First-principles data

Within r²SCAN+rVV10, potassium bromoplatinite [#123] is found to have a K 3p orbital occupancy per atom of 6.0, a centroid of the occupied K 3p PDOS (E_VBM = 0) of -12.75 eV, a Pt 5d orbital occupancy per atom of 8.8, a centroid of the occupied Pt 5d PDOS (E_VBM = 0) of -1.57 eV, a Br 4p orbital occupancy per atom of 5.5 and a centroid of the occupied Br 4p PDOS (E_VBM = 0) of -2.44 eV.
Within r²SCAN+rVV10, Ni(IO3)2·2H2O [Pbca] is found to have a Ni 3d orbital occupancy per atom of 8.2, a centroid of the occupied Ni 3d PDOS (E_VBM = 0) of -1.21 eV, a H 1s orbital occupancy per atom of 0.4, a centroid of the occupied H 1s PDOS (E_VBM = 0) of -7.74 eV, an I 5p orbital occupancy per atom of 2.2 and a centroid of the occupied I 5p PDOS (E_VBM = 0) of -5.97 eV.
Within DFT (r2SCAN), Zr₂Ti [#62] is found to have a Zr 4d orbital occupancy per atom of 3.1, an occupied Zr 4d band center relative to the Fermi level of -1.63 eV, a Ti 3d orbital occupancy per atom of 2.9 and an occupied Ti 3d band center relative to the Fermi level of -1.27 eV.
Within r²SCAN+rVV10, C₉H₉NO₄ [#2] is found to have a N 2p orbital occupancy per atom of 1.9 and a centroid of the occupied N 2p PDOS (E_VBM = 0) of -7.88 eV.
Within DFT (r2SCAN), Ni₄Si [#87] is found to have a Ni 3d orbital occupancy per atom of 8.9, an occupied Ni 3d band center relative to the Fermi level of -2.07 eV, a Si 3p orbital occupancy per atom of 3.1 and an occupied Si 3p band center relative to the Fermi level of -5.03 eV.
Within DFT (r2SCAN), BaAg₂Ga₂ [#139] is found to have a Ga 4p orbital occupancy per atom of 2.6 and an occupied Ga 4p band center relative to the Fermi level of -2.24 eV.
Within r²SCAN+U, CuHg2TeO6 [C2/m] is found to have a Te 5p orbital occupancy per atom of 1.3, a centroid of the occupied Te 5p PDOS (E_VBM = 0) of -5.77 eV, an O 2p orbital occupancy per atom of 5.1 and a centroid of the occupied O 2p PDOS (E_VBM = 0) of -2.91 eV.
La2FeN2 [I4/mmm] was studied in DFT (r2SCAN), where its N 2p orbital occupancy per atom equals 4.0 and its occupied N 2p band center relative to the Fermi level equals -3.22 eV.
Within r²SCAN+U, TlMo₆O₁₇ [#164] is found to have an O 2p orbital occupancy per atom of 4.7 and an occupied O 2p band center relative to the Fermi level of -4.74 eV.
Within r²SCAN+U, CuIn₂PuO₈ [#2] is found to have a Pu 6d orbital occupancy per atom of 1.6, a centroid of the occupied Pu 6d PDOS (E_VBM = 0) of -4.12 eV, a Pu 5f orbital occupancy per atom of 4.8, a centroid of the occupied Pu 5f PDOS (E_VBM = 0) of -2.28 eV, an O 2p orbital occupancy per atom of 4.6 and a centroid of the occupied O 2p PDOS (E_VBM = 0) of -2.63 eV.
Within DFT (r2SCAN), Gd₂W₄O₁₅ [#14] is found to have a Gd 5d orbital occupancy per atom of 1.1, a centroid of the occupied Gd 5d PDOS (E_VBM = 0) of -2.71 eV, a Gd 4f orbital occupancy per atom of 7.0, a centroid of the occupied Gd 4f PDOS (E_VBM = 0) of -1.80 eV, a W 5d orbital occupancy per atom of 3.1 and a centroid of the occupied W 5d PDOS (E_VBM = 0) of -3.47 eV.
Within DFT (r2SCAN), Zr6Sn2O [P4/mnc] is found to have an O 2p orbital occupancy per atom of 4.8 and an occupied O 2p band center relative to the Fermi level of -6.98 eV.
Cu2SbTe2 [P63/mmc] was studied in r²SCAN+rVV10, where its Te 5s orbital occupancy per atom equals 1.9, its occupied Te 5s band center relative to the Fermi level equals -11.34 eV, its Te 5p orbital occupancy per atom equals 4.4 and its occupied Te 5p band center relative to the Fermi level equals -2.96 eV.
Ca₆Pt₂Au [#71] was studied in DFT (r2SCAN), where its Pt 5d orbital occupancy per atom equals 9.6, its occupied Pt 5d band center relative to the Fermi level equals -3.21 eV, its Au 5d orbital occupancy per atom equals 9.9 and its occupied Au 5d band center relative to the Fermi level equals -5.13 eV.
C₉H₈O₄S [#2] was studied in r²SCAN+rVV10, where its S 3p orbital occupancy per atom equals 3.8 and its centroid of the occupied S 3p PDOS (E_VBM = 0) equals -2.96 eV.
Sr₂Pt₃AuSb₄ [#115] was studied in DFT (r2SCAN), where its Sb 5p orbital occupancy per atom equals 3.7 and its occupied Sb 5p band center relative to the Fermi level equals -3.76 eV.
Within DFT (r2SCAN), Ce₂TaMoN₆ [#14] is found to have a Mo 4d orbital occupancy per atom of 3.7, an occupied Mo 4d band center relative to the Fermi level of -4.76 eV, a N 2p orbital occupancy per atom of 3.9 and an occupied N 2p band center relative to the Fermi level of -3.61 eV.
Fr₂NaCmI₆ [#225] was studied in r²SCAN+rVV10, where its Cm 6d orbital occupancy per atom equals 1.9, its Cm 5f orbital occupancy per atom equals 7.2, its occupied Cm 5f band center relative to the VBM equals -2.41 eV, its I 5p orbital occupancy per atom equals 5.5 and its centroid of the occupied I 5p PDOS (E_VBM = 0) equals -1.13 eV.
Within DFT (r2SCAN), InAl3P4 [P-43m] is found to have an In 5s orbital occupancy per atom of 1.0, a centroid of the occupied In 5s PDOS (E_VBM = 0) of -5.74 eV, an In 5p orbital occupancy per atom of 1.7, an Al 3p orbital occupancy per atom of 1.7, a P 3p orbital occupancy per atom of 4.0 and a centroid of the occupied P 3p PDOS (E_VBM = 0) of -2.46 eV.
RbHP₂O₆ [#15] was studied in DFT (r2SCAN), where its Rb 4p orbital occupancy per atom equals 6.0, its centroid of the occupied Rb 4p PDOS (E_VBM = 0) equals -7.58 eV, its H 1s orbital occupancy per atom equals 0.4, its centroid of the occupied H 1s PDOS (E_VBM = 0) equals -7.85 eV, its P 3p orbital occupancy per atom equals 1.2 and its centroid of the occupied P 3p PDOS (E_VBM = 0) equals -5.45 eV.
RaCeO₃ [#74] was studied in DFT (r2SCAN), where its Ce 5d orbital occupancy per atom equals 1.6, its centroid of the occupied Ce 5d PDOS (E_VBM = 0) equals -2.24 eV, its Ce 4f orbital occupancy per atom equals 0.9, its centroid of the occupied Ce 4f PDOS (E_VBM = 0) equals -0.96 eV, its O 2p orbital occupancy per atom equals 4.9 and its centroid of the occupied O 2p PDOS (E_VBM = 0) equals -1.38 eV.
Within r²SCAN+U, LaCrRuO₆ [#2] is found to have a La 5d orbital occupancy per atom of 1.0, a centroid of the occupied La 5d PDOS (E_VBM = 0) of -3.70 eV, a La 4f orbital occupancy per atom of 0.2, a centroid of the occupied La 4f PDOS (E_VBM = 0) of -2.53 eV, a Cr 3d orbital occupancy per atom of 3.9 and a centroid of the occupied Cr 3d PDOS (E_VBM = 0) of -3.19 eV.
NiRhGaAl [#47] was studied in DFT (r2SCAN), where its Ga 4p orbital occupancy per atom equals 2.3, its occupied Ga 4p band center relative to the Fermi level equals -4.75 eV, its Al 3p orbital occupancy per atom equals 2.1 and its occupied Al 3p band center relative to the Fermi level equals -4.89 eV.
Y₂Al₂SnSi [#38] was studied in DFT (r2SCAN), where its Y 4d orbital occupancy per atom equals 2.2, its occupied Y 4d band center relative to the Fermi level equals -2.28 eV, its Al 3p orbital occupancy per atom equals 2.1, its occupied Al 3p band center relative to the Fermi level equals -3.81 eV, its Sn 5s orbital occupancy per atom equals 1.2 and its occupied Sn 5s band center relative to the Fermi level equals -7.81 eV.